{"compound": "BaSrMg2", "space_group": "P4/mmm", "method": "r2SCAN meta-GGA", "R(450 nm) [%]": 56, "R(550 nm) [%]": 57, "R(633 nm) [%]": 50, "R(650 nm) [%]": 49}